DFT results

Compound	Symmetry	Case	Theory	Specific surface energy [J m-2]
Ga2AlN3	Imm2	(100) surface	r2SCAN meta-GGA	2.20
Ga4SiSe4	I-4	(210) surface	r2SCAN meta-GGA	0.60